Calculated properties

## free-standing (111) slab of monoclinic (P21/c) Hf0.5Zr0.5O2 with 5 cation layers, Hf and Zr in alternate planes, with 2 H2O taken up on each face per 49 Å² cell
one-shot HSE06 on r²SCAN+rVV10 orbitals and geometries results
remark: not checked against measurements; sensitive to the arrangement of H; the k-mesh can miss a band edge
higher of the two faces' vacuum levels minus the valence band edge energy: 7.58 eV
E_vac − E_VBM at the surface with the lower E_vac: 7.55 eV
χ (face with higher E_vac): 2.01 eV
electron affinity E_ea of the termination with the lower vacuum energy: 1.97 eV
calculated band gap (counting any surface states): 5.58 eV

## vacuum-separated ZrO2 (100) slab containing 6 cation planes and constructed from the antipolar orthorhombic structure (space group Pbca), indexed on a 10.1 × 5.3 × 5.1 Å cell, with 4 H2O taken up on each face per 27 Å² cell
HSE06 on r²SCAN+rVV10 geometries results
remark: this method missed its lab check; some molecules are loosely bound and turn easily; sensitive to the arrangement of H; the k-mesh can miss a band edge
ionisation energy I from bulk E_v (mean of top and bottom faces): 8.79 eV

## unsupported (100) nanosheet comprising 6 cationic layers of orthorhombic Pca21-HfO2, polar axis c, with 2 × (O replaced by 2 F) on each face per 25 Å² cell
one-shot HSE06 on r²SCAN+rVV10 orbitals and geometries results
remark: not checked against measurements; the k-mesh can miss a band edge
mean IE of the two faces: 10.33 eV
EA (average of both surfaces): 3.98 eV
calculated band gap (counting any surface states): 6.35 eV

## 6-cation-layer free-standing (10-10) slab of hexagonal wurtzite ZnO (P63mc), 2×1 cell, with 2 NH3 taken up on each face per 34 Å² cell
one-shot HSE06 on r²SCAN+rVV10 orbitals and geometries results
remark: not checked against measurements; sensitive to the arrangement of H; the k-mesh can miss a band edge
mean IE of the two faces: 5.64 eV
EA (average of both surfaces): 2.75 eV
calculated band gap (counting any surface states): 2.91 eV

## 6-cation-layer unsupported (112) slab of anatase TiO2 (space group I41/amd), with 1 NH3 taken up on each face per 29 Å² cell
HSE06 on r²SCAN+rVV10 geometries results
remark: this method missed its lab check; sensitive to the arrangement of H; the k-mesh can miss a band edge
ionisation energy I from bulk E_v (mean of top and bottom faces): 7.00 eV

## free-standing rutile (P42/mnm) GeO2(110) slab with 4 cation layers, 2×1 cell, with 1 NH3 taken up on each face per 36 Å² cell
r²SCAN+rVV10 results
remark: not checked against measurements; sensitive to the arrangement of H; the k-mesh can miss a band edge
mean IE of the two faces: 5.81 eV
EA (average of both surfaces): 3.25 eV
calculated band gap (counting any surface states): 2.56 eV